Simulation summary

DFT-PBEsol gives WCu4Al3 (I4/mmm) (remark: without LO-TO splitting) a highest-frequency Γ mode without LO–TO splitting of 370 cm^-1.
DFT-PBEsol gives ordered Mg0.25Zn0.75S (Amm2, #38) (remark: without LO-TO splitting) a highest-frequency Γ mode without LO–TO splitting of 371 cm^-1.